First-principles data

* HgCd3STe3 (space group R3m, no. 160): PET-OMat-S (machine-learned potential) formation energy -0.40 eV per atom
* ZrZnGa2 intermetallic (space group P4/mmm, no. 123): DFT-HSE06 formation energy -0.55 eV per atom
* lead cadmium sulfide PbCdS2 (space group P3m1, no. 156): rVV10 formation energy -0.60 eV per atom
* BaSrLa4Mg2O10 (space group I422, no. 97): WC (remark: doubtful: it includes the strain energy of another functional's geometry) formation energy -3.27 eV per atom
* Ga4GeAs2Se (space group I-42m, no. 121): DFT (LDA) (remark: doubtful: it includes the strain energy of another functional's geometry) formation energy -0.28 eV per atom
* BiNbO4 (space group Cm): MACE-MPA-0 (machine-learned potential) formation energy -2.18 eV per atom
* titanium platinum silicide TiPt6Si4 (space group P-6m2, no. 187): PET-OMat-S (machine-learned potential) formation energy -0.69 eV per atom
* Sc2SeS (space group R-3m): DFT-r2SCAN formation energy -2.01 eV per atom
* BeGePAs (space group Cc, no. 9): DFT-PBEsol formation energy -0.22 eV per atom
* SrAlPt2Sn intermetallic (space group I-4m2, no. 119): DFT-HSE06 (remark: doubtful: it includes the strain energy of another functional's geometry) formation energy -0.91 eV per atom
* ZnAlBSe4 (space group I-4): DFT-r2SCAN formation energy -0.65 eV per atom
* Sn2MgO2Cl2 (space group C2/m, no. 12): rVV10 formation energy -1.80 eV per atom
* Ta3Ru intermetallic (space group Immm, no. 71): SCAN+rVV10 formation energy -0.30 eV per atom
* Ca2ReNi2 intermetallic (space group C2/m, no. 12): DFT-r2SCAN formation energy 0.14 eV per atom
* TaSi3C4 (space group R3m, no. 160): DFT-HSE06 formation energy -0.09 eV per atom
* lanthanum platinum boride LaPt3B (space group Pm-3m, no. 221): BLYP formation energy -0.75 eV per atom